Simulation summary

| Formula | Case | Functional | Remark | Result |
|---|---|---|---|---|
| TiN(111), with a full layer of O in the places of the next N, and H on one O in three | etch step *Ti + *OH + HCl(g) → *Ti-Cl + H2O(g) (HCl turning OH into H2O), 0.93 nm² cell | r2SCAN+rVV10 | not checked against measurements; a better way to the gas may need less; a surface atom is also pulled from its site | reaction energy of the product desorption step 0.90 eV |
| hydroxylated monoclinic HfO2 (-111) facet with 2.3 terminal OH and 2.3 μ-OH groups per nm² | N atom (bonded to N and C; accepting an H bond from O) of intact adsorbed benzotriazole, surface concentration Γ = 0.76 nm⁻² | HSE06 ΔSCF on r2SCAN+rVV10 geometries | its lab check passed, but had no case like this | N 1s core ionization energy (relative to the vacuum level of the surface with no adsorbate, calibrated using one experimental peak) 405.03 eV |